Simulation summary

sinoite (Si₂N₂O), (Hᵢ–Hᵢ) defect complex, charge +1, spin 1/2, about C1 symmetry by DFT-HSE06 (remark: this charge is never the stable one) => spin population summed over all H atoms 0.81 electrons, spin population summed over all N atoms 0.13 electrons, spin population summed over all O atoms 0.07 electrons, spin population summed over all Si atoms 0.00 electrons
monoclinic HfO₂, (Si_Hf–Hᵢ) defect complex, charge 0, spin 1/2, about C1 symmetry by DFT-HSE06 (remark: this charge is never the stable one) => spin population summed over all H atoms 0.23 electrons, spin population summed over all Hf atoms 0.03 electrons, spin population summed over all O atoms 0.36 electrons, spin population summed over all Si atoms 0.38 electrons
bixbyite In₂O₃, (Zn_In–Hᵢ) defect complex, charge +1, spin 1/2, on the In site with 6 O at a mean 2.19 Å, about C1 symmetry by PBEsol on HSE06 geometries => spin population summed over all H atoms 0.00 electrons, spin population summed over all In atoms -0.02 electrons, spin population summed over all O atoms 1.00 electrons, spin population summed over all Zn atoms 0.02 electrons
β-Si₃N₄, (V_N–Hᵢ) defect complex, charge -3, spin 1/2, on the N site with 3 Si at a mean 1.74 Å, about Cs symmetry by DFT-HSE06 => spin population summed over all H atoms 0.01 electrons, spin population summed over all N atoms 0.30 electrons, spin population summed over all Si atoms 0.68 electrons